First-principles data

According to r2SCAN, baddeleyite (ZrO2) (remark: the longest shear waves are probably too slow) has an orientation-averaged slow shear wave velocity of 3.60 km s⁻¹ and a directionally averaged fast transverse sound velocity of 4.37 km s⁻¹.